First-principles data

Q: What does DD-PBE0 on HSE06 geometries give for a complex of B incorporated on the C sublattice and Cl incorporated on the C sublattice (B$_\text{C}$–Cl$_\text{C}$) in 4H-silicon carbide (4H polytype, charge -1, spin 1/2, on the hexagonal site of C and the quasi-cubic site of C, about C1 symmetry, nucleus: Si with 4 C at 1.89 to 1.90 Å and 1 Si at 2.65 Å, 2.65 Å from the atom with the most spin)?
A: The ∫(ρ↑ − ρ↓) dV over the atom's Voronoi cell is 0.056 electrons.

Q: What does DFT-HSE06 give for Ni on Zr's site in monoclinic ZrO2 [P21/c] (charge +2, spin 1, about C1 symmetry, nucleus: Zr with 7 O at 2.03 to 2.38 Å, 2.38 Å from the atom with the most spin) (remark: a lower, rearranged state exists)?
A: The ∫(ρ↑ − ρ↓) dV over the atom's Voronoi cell is -0.020 electrons, the s-projected spin magnetization within the atom's PAW sphere is -0.004 electrons, the atomic p spin population ρ$_{p}$ (PAW sphere) is -0.001 electrons and the d-orbital spin population in the atom's PAW sphere is -0.014 electrons.

Q: What does DFT-HSE06 give for Co incorporated on the Ti sublattice (Co$_\text{Ti}$) in anatase (titania) (charge 0, spin 1/2, about C2v symmetry, nucleus: Co with 6 O at 1.77 to 1.92 Å, part of the defect and with the most spin) (remark: a lower, rearranged state exists)?
A: The ∫(ρ↑ − ρ↓) dV over the atom's Voronoi cell is 0.937 electrons, the s-projected spin magnetization within the atom's PAW sphere is 0.004 electrons, the atomic p spin population ρ$_{p}$ (PAW sphere) is 0.012 electrons and the d-orbital spin population in the atom's PAW sphere is 0.913 electrons.

Task: estimate the r2SCAN on HSE06 geometries result for a complex of Al incorporated on the Zr sublattice and Ta incorporated on the Hf sublattice (Al$_\text{Zr}$–Ta$_\text{Hf}$) in ordered Hf$_{0.5}$Zr$_{0.5}$O$_{2}$ [Pc, no. 7] (polar orthorhombic phase, Hf and Zr in alternate (001) planes, charge -1, spin 1/2, about C1 symmetry, nucleus: Hf with 7 O at 2.04 to 2.25 Å, 3.49 Å from the atom with the most spin).
Answer: ∫(ρ↑ − ρ↓) dV over the atom's Voronoi cell 0.003 electrons